Calculated properties

PbBiIO6 in P312 by DFT-HSE06 -> calculated band gap E_g 3.02 eV
Rb2CuVCl6 in P-3m1 by r²SCAN+U+rVV10 -> N_V (300 K) 1.1e+21 cm⁻³, energy offset ΔE to the next same-spin valence band 0.00 eV, absolute VBM↑–VBM↓ separation 0.11 eV
Li2RuF6 in P42/mnm by DFT-r2SCAN -> magnitude of C_Q(Ru) 250 MHz, highest ν_NQR(Ru) 74.9 MHz
Tl₅SbS₄Cl₂ in Amm2, No. 38 by r²SCAN+rVV10 -> calculated SOC-corrected minimum direct gap 1.67 eV
Sr₇CaTi₈O₂₄ in Pm3̄m, No. 221 by r²SCAN+SOC -> spin-orbit-induced spin splitting in the valence band 0.00 meV, valence-band spin-splitting coefficient α 0.00 eV Å, conduction-electron spin splitting 0.00 meV, conduction band spin splitting parameter α_c 0.00 eV Å
Ba2MgAg4Ga3 in P-4m2 by DFT-r2SCAN -> number of electrons in occupied 5p states per Ba atom 6.0, Ba 5p-band center vs. E_F (occupied states) -13.70 eV, number of electrons in occupied 4d states per Ag atom 9.8, Ag 4d-band center vs. E_F (occupied states) -5.12 eV, number of electrons in occupied 4s states per Ga atom 1.6, Ga 4s-band center vs. E_F (occupied states) -6.03 eV
La₃InCrS₇ in P1, No. 1 by DFT-r2SCAN -> electron band mass 8.00 m_e
AgAlSnSe₄ in Imma, No. 74 by r²SCAN+SOC -> r2SCAN band gap with spin-orbit coupling 0.29 eV [observed: AgAlSnSe4 (tetragonal): band gap = 1.85 eV]
KTbP2O7·2H2O in P21/c by DFT-HSE06 (remark: 4f levels left out) -> calculated band gap E_g 6.88 eV
CaMnB₄ in Cmmm, No. 65 by DFT-r2SCAN -> ħω_p 1.55 eV, root-mean-square Fermi velocity 2.66 ×10⁵ m/s, ρ_0λ product 60.2 ×10⁻¹⁶ Ω m², lowest plasma frequency ω_p 1.40 eV, ω_p,max 1.67 eV, ρ_0λ along the best axis 51.9 ×10⁻¹⁶ Ω m²
ScHfNi₂Sb₂ in I4̄2d, No. 122 by DFT-r2SCAN -> ħω_p 3.61 eV, root-mean-square Fermi velocity 5.01 ×10⁵ m/s, ρ_0λ product 19.1 ×10⁻¹⁶ Ω m², lowest plasma frequency ω_p 3.47 eV, ω_p,max 3.69 eV, ρ_0λ along the best axis 18.7 ×10⁻¹⁶ Ω m²
TiMnNi₂Ir₂Al₂ in P4̄m2, No. 115 by DFT-r2SCAN -> mean Ti Bader volume 8.7 Å^3, mean Mn Bader volume 10.2 Å^3, mean Ni Bader volume 13.6 Å^3, mean Ir Bader volume 24.4 Å^3, mean Al Bader volume 5.5 Å^3
Mg₄Zn₂In in R3̄m, No. 166 by DFT-r2SCAN -> absorption cross section per unit volume of a small sphere in water from 400 to 700 nm 7.9 μm²/μm³, absorption cross section per unit volume of a small sphere in water from 700 to 1350 nm 2.3 μm²/μm³
SrCu₂Si in R3̄m, No. 166 by DFT-r2SCAN (remark: metallic, and in good metals electrons carry most of the heat) -> bulk-to-shear modulus ratio 1.87, longitudinal elastic wave velocity (v_l) 4.82 km s⁻¹, transverse sound velocity 2.69 km s⁻¹, average sound velocity 3.00 km s⁻¹, characteristic Debye temperature Θ 331 K, amorphous limit of the lattice thermal conductivity 0.78 W/m-K
LaMn₆Ge₆ in Immm, No. 71 by DFT-r2SCAN -> shortest Ge–Ge bond length 2.43 Å, distance between the nearest manganese and germanium atoms 2.54 Å, distance between the nearest lanthanum and germanium atoms 2.88 Å
C17H15BrO2S in P-1 by DFT-HSE06 -> calculated band gap E_g 3.55 eV